W (Im-3m, cubic), Si substituting for W at a ⟨100⟩ edge dislocation, Burgers vector b = ⟨100⟩, ξ = ⟨011⟩, glide on (011), linear defect density of 1 per 8.9 Å / DFT-PBEsol / nearest-neighbor distance of Si in the bulk: 2.73 angstrom / Löwdin atomic charge on Si (bulk): -0.28 e
GaSb (F-43m, cubic), silicon on the gallium sublattice at the Sb-core 90° Shockley partial dislocation, Burgers vector 1/6⟨112⟩, line along ⟨110⟩, glide plane (111), core structure: glide set, with the double-period reconstruction, one defect per 17.3 Å of line / DFT-r2SCAN / nearest-neighbour distance of Si in the bulk, charge state +1: 2.63 angstrom / Löwdin atomic charge on Si in the bulk (q = +1): 0.02 e